[r²SCAN+rVV10+SOC] YScIn₂N₄ (C2/m, monoclinic), Hf dopant on a Sc site, on 1 of 4 sublattice sites (remark: doubtful: it includes the strain energy of another functional's geometry): substitution energy = 0.50 eV
[PET-OMat-S (machine-learned potential)] ZrGe2O6 (C2/c), Sc substituting for Zr, 1 in 4: substitution energy = 1.95 eV